Computed values

ωB97M-V/SMD//B3LYP-D4 with no outer waters and a literature proton hydration energy gives the solution-phase equilibrium [Zr(H2PO4)(OH)(H2O)6]²⁺ ⇌ [Zr(HPO4)(OH)(H2O)4]⁺ + H⁺ + 2 H2O (solvent: water) (ligand, in any protonation state: phosphate) (remark: this method missed its lab check; the method's mean absolute error on like measurements is 4.1 log units) a pKa at 25 °C of -6.6 and a standard Gibbs energy of reaction at 25 °C of -37.4 kJ/mol.
RPBE at r²SCAN's lattice gives a S-for-As substitution neighboring interstitial H (S_As–H_i) in CuAu-I ordered InGaAs2 [P-4m2, No. 115] (In and Ga in alternate (001) planes (the real alloy is mostly random), charge 0, Cs symmetry, local vibrational mode: the 2nd highest of 5, a bend or wag of H across its bond to Ga) a harmonic wavenumber (64-site cell, one k-point) of 749 cm-1.